At the RPBE//r2SCAN+rVV10 level, the etch step (*Ge)(*GeH)(*Si)SiH + HCl(g) → (*Ge)(*GeH)SiHCl + *SiH (HCl breaking the Si-Si back bond) on Si0.5Ge0.5(100)-(2×1), with one H on each dimer atom (at the Si that starts bonded to H at 1.49, Si at 2.36, Ge at 2.40 and Ge at 2.45 Å, whose 2.36 Å bond breaks, 1.22 nm² cell) (remark: not checked against measurements; one random arrangement of the alloy) shows an E_ads of the reactant (negative if bound) of 0.12 eV and a reaction energy ΔEr (product relative to isolated reactants) of 0.09 eV.